First-principles data

[RPBE//rev-vdW-DF2] reaction (Cp)* → cyclo[CCHCHCHCH]* + H* on Si-terminated CoSi2(111) precovered with 2.0 Co(Cp) per nm², 1.49 nm² cell: transition-state energy relative to the adsorbed reactant = 0.55 eV, E_TS − E(separately adsorbed products) = 0.55 eV
[rev-vdW-DF2] reaction Mo(CH2CHCH2)Cp(CO)2* → Mo(CH2CHCH2)Cp(CO)* + CO* on Mo(110) precovered with 2.9 CH2CHCH2 per nm², 1.75 nm² cell (remark: this method missed its lab check on clean surfaces' barriers; the layer rearranges into a higher form than its reference, and a lower one may exist; an adsorbed state may be short-lived; the search may have missed a lower arrangement of the layer; only an estimate, as no saddle converged): transition-state energy relative to the adsorbed reactant = 0.51 eV
[r2SCAN+rVV10//rev-vdW-DF2] surface reaction CHCHCHCHCCHC_ads → CHCCHCHCCHC_ads + H_ads on single-crystal Ru(10-11) (remark: the same calculation in rev-vdW-DF2 missed its lab check; close to its periodic image, so may depend on the cell's size): transition-state energy relative to the adsorbed reactant = 0.29 eV
[RPBE//rev-vdW-DF2] AlCl3* dissociation to AlCl2* + Cl* on the CoAl(110) surface exposing both Al and Co (remark: it probably has a faster way to split; DFT didn't follow the whole path): transition-state energy relative to the adsorbed reactant = 0.48 eV, transition-state energy referenced to the vapour-phase reactant = -0.49 eV